DFT results

r2SCAN-D4//ωB97X-D3(BJ) predicts that vapor-phase SnF3(NH2) splitting into neutral SnF3 and NH2 fragments (remark: not checked against measurements) has a bond dissociation energy at 0 K of 2.86 eV.
r2SCAN+rVV10 gives the reaction Si-N + NH3 → Si-NH2 + H-N of one molecule with one Si-N bond in hydrogenated amorphous silicon carbonitride (SiCN:H) with 21% H (modelled as Si46N32C26H28) (at one 1.84 Å bond picked for a low transition state, with the attacked Si bonded to 1 N and 3 C, and the leaving N to 3 Si at angles of 84° and 132° to the bond) (remark: not checked against measurements; the glass is a bond-switching model; this glass's gap and easiest reactions may be those of defects) an energy of the molecule beside the bond before it reacts (relative to the free gas and the empty glass) of -0.36 eV.
scalar-relativistic r2SCAN predicts that an isolated pair of neutral Zr and Mo atoms (lowest electronic state found, the interaction energy over the bare nuclei's repulsion) (remark: not checked against measurements) has a screening function (0.3 Å apart) of 0.126, a screening function (0.35 Å apart) of 0.0993, a screening function (0.4 Å apart) of 0.0809, a screening function (0.45 Å apart) of 0.0641, a screening function (0.5 Å apart) of 0.0510 and a screening function (0.6 Å apart) of 0.0341.
rev-vdW-DF2 predicts that the band of the bend of OH bonded to Si (mixed with the antisymmetric Si-O stretch of OH bonded to Si; motion of the slab's own bonds; the lower in wavenumber of 2 such; 5 modes per cell) on α-quartz SiO2(0001) with 9.7 geminal silanols per nm² (slab model with a cell area of 1.4 nm²) (remark: such values missed their lab check in r2SCAN+rVV10) has a harmonic wavenumber (intensity-weighted mean) of 997 cm-1.
DD-r2SCAN predicts that Pb on Hf's site in monoclinic HfO2 in P21/c (net spin 1 μB at charge -1 and 0 μB at charge -2) (remark: one charge is never the lowest (negative U); the host also self-traps holes; such values missed their lab check) has a vertical emission energy if radiative (hole capture at charge -2) of 2.47 eV and a vertical photoionization energy (hole release from charge -1) of 4.64 eV.
r2SCAN+rVV10 gives a full inhibitor layer of acetic acid (bound by AcOH + OH* → C2H3O2* + H2O) on OH-covered Cu2O(100) (5.6 bridging OH per nm²), a model for native Cu oxide (supercell area 1.43 nm², surface density 5.6 molecules per nm²) a diameter of the widest opening once the most weakly held molecule is removed of 2.9 Å, a fraction of the surface covered by the molecules' van der Waals spheres of 0.91, a diameter of the widest opening of 0.9 Å and a mean height of the molecules' top atoms above the surface of 3.1 Å.
B2GP-PLYP-D3(BJ)//ωB97X-D3(BJ) predicts that the reaction HfCl(OH)(g) + e⁻ → HfCl⁺(g) + OH(g) + 2e⁻ (remark: not checked against measurements; the spin-orbit correction may lower a closed shell slightly too much) has a thermochemical threshold energy at 0 K of 12.81 eV.
ωB97X-D3(BJ) gives gaseous ZnCl2(OH2)⁻ (doublet, in loosely held pieces, anion of: aquadichlorozinc) a shortest Zn-Cl distance of 2.286 Å and a Zn-O distance of 3.999 Å.
r2SCAN+rVV10//rev-vdW-DF2 predicts that the conversion of adsorbed AlH(CH3)2 and adsorbed TiI4 into adsorbed AlH(CH3)2I and adsorbed TiI3 on Al-terminated Al3Ti(110) (remark: this method puts whole depositions too far uphill; may include the slab's own magnetism; a bond is so stretched that an adsorbate may be little more than its pieces) has a reaction energy (each species adsorbed separately) of 0.01 eV.
PBEsol on rescaled r2SCAN geometries gives a freestanding (100) thin film (t = 0.77 nm) of Ir (iridium) in Fm-3m (4-atomic-layer slab, ordered Cl adsorption on the top side at a coverage of 6.7 × 10¹⁴ atoms/cm², conduction along [001] at 300 K) (remark: not checked against measurements) a ballistic conductance per width (Fermi level shifted by -0.2 eV) of 15.7 G₀/nm, a ballistic conductance per width (Fermi level shifted by -0.1 eV) of 15.0 G₀/nm, a ballistic conductance per width (Fermi level shifted by +0.1 eV) of 14.2 G₀/nm and a ballistic conductance per width (Fermi level shifted by +0.2 eV) of 12.6 G₀/nm.
ωB97M-V/C-PCM//B3LYP-D4 predicts that the aqueous-phase reaction of HF with SiH2(OH)-SiH2SiH3 (Si cluster model) that breaks the Si-Si bond (3 extra explicit H2O, [etchant] = 1 M, associative pathway) (remark: this method missed its lab check) has a Gibbs energy barrier at 25 °C (largest rise from the reactants or any minimum reached first) of 84.2 kJ/mol and a log10 of the Eyring rate per bond in s⁻¹ (25 °C, 1 mol/L of etchant) of -2.0.
r2SCAN gives Ge-site Hf in α-quartz germanium(IV) oxide (remark: this charge state isn't settled) a Bader charge of the Hf atom (defect charge +3) of 2.68 e and a Bader charge of the Hf atom (defect charge 0) of 2.66 e.
LDA on rescaled PBEsol geometries gives the (112) facet of Al (aluminium) in Fm-3m (off-cut from (111), not reconstructed) (remark: not checked against measurements) a work function of 4.3 eV. Experiment gives Al (Fm-3m) a work function of 4.08 eV (approximate, electrode metal).
r2SCAN+rVV10//rev-vdW-DF2 gives HCl* → Cl* + H* on N-precovered Rh(111) (6.0 N/nm²) (periodic surface cell of 1.01 square nanometres) (remark: the same calculation in rev-vdW-DF2 missed its lab check on clean surfaces' barriers; the layer has a lower arrangement that the search missed; the layer rearranges into a lower form than its reference; any barrier to entering the layer is left out; the slab's lower magnetic state isn't used) an energy of the transition state relative to the gas-phase reactant of -0.59 eV.
rev-vdW-DF2//r2SCAN+rVV10 gives ClF3 on Ge(100)-(2×1) with each dimer atom capped by a single H (coverage 0.78 per nm², reacted: split into FCl (on H) and 2 × F (on Ge), 2 Cl-F bonds opened) (remark: not checked against measurements; other products may be lower) a reactive adsorption energy from the gas (negative if exothermic) of -4.93 eV.
r2SCAN gives an O atom (bonded to 1 In, 1 Ga and 2 Zn at 1.90 to 2.28 Å) in amorphous oxide with a metal composition of In:Ga:Zn = 1:1:2 (quenched structure 6, no defects) (remark: such values missed their lab check; a learned potential made the glass) a quadrupole coupling C_Q of ¹⁷O of 4.32 MHz and a field-gradient asymmetry η of 0.41.
ωB97M-V//ωB97X-D3(BJ) predicts that the gas-phase dissociative electron attachment e⁻ + Mo(C6H6)(CO) → Mo(CO)⁻ + C6H6 (remark: not checked against measurements; the double hybrid and the other functionals disagree; a ground state's spin is unsure; spin-contaminated) has a thermochemical threshold energy at 0 K of 1.82 eV.
RPBE//rev-vdW-DF2 predicts that the reaction SiH3SiHSiH3* → SiH3SiH* + SiH3* on Si-terminated tetragonal WSi2(112) (remark: no saddle, as the path falls straight to the products) has an energy of the proposed path's top above the adsorbed reactant of 0.58 eV.
r2SCAN-D4//ωB97X-D3(BJ) gives the gas-phase dissociative electron attachment e⁻ + Mo(Me-amd) → Mo + Me-amd⁻ (Me-amd: N,N'-dimethylacetamidinato) (remark: not checked against measurements) a thermochemical threshold energy at 0 K of 0.91 eV.
HSE06 on r2SCAN geometries predicts that an H atom (neighbours Ga at 1.56 Å (which has 3 O), In at 2.22 Å (4 O); nearest O at 2.48 and 2.73 Å) at an O vacancy holding one H (charge -1; as H on metal; the missing O was bonded to 1 In, 1 Ga and 1 Zn; nearest metals Ga at 1.7 Å, In at 2.1 Å, Zn at 2.5 Å, Ga at 2.9 Å and Ga at 3.1 Å) in amorphous oxide with a metal composition of In:Ga:Zn = 1:2:1 (remark: such values missed their lab check, which had only other elements; a learned potential made the glass; it may ionize in a larger cell; metals trap two of the electrons, and in HSE06 such forms are almost never as stable as charge +1) has a quadrupole coupling C_Q of ²H of 0.072 MHz and a field-gradient asymmetry η of 0.17.
r2SCAN gives polar orthorhombic (Pca21) HfO2 with Gd on 12.5% of the cation sites and compensating vacancies on 3.12% of the O sites (fully relaxed, single Hf28Gd4O62 SQS) (remark: not checked against measurements; 4f levels left out) a computed band gap (counting any defect levels) of 4.3 eV.
rev-vdW-DF2 predicts that the bond scission of adsorbed SiH2Cl2 that gives SiH2Cl* and Cl* on molybdenum (111) (remark: this method missed its lab check; it probably has a faster way to split) has an activation barrier from the adsorbed reactant of 0.04 eV and an energy of the transition state relative to the gas-phase reactant of -1.96 eV.
TASK gives a-Al2O3/a-In3GaZn2O8 interface with a nearby oxygen vacancy (d_int = 0.4 Å (in a-In3GaZn2O8, from interface #1)) (remark: one site in one model; a metastable level in HSE06; the glass itself may hold the carrier; the same calculation in HSE06 missed its lab check) a transition level above valence band of amorphous In3GaZn2O8 (+1/0) of 1.30 eV.
transition-state theory on r2SCAN+rVV10 gives the reaction Si-O + HF → Si-F + H-O of one molecule with one Si-O bond in PSG with a 1:8 P:Si atomic ratio (modeled as Si32P4O74) (single typical site: bond length 1.61 Å, Si under attack with 4 O neighbors, departing O with 2 Si neighbors and a bond angle of 162°) (remark: not checked against measurements; the glass is a bond-switching model; rough, as the saddle's unstable mode wasn't resolved; a higher saddle may lie on the way; no tunnelling or back reaction) a log10 of the prefactor in s⁻¹ (including the zero-point term, 900 °C) of 11.7.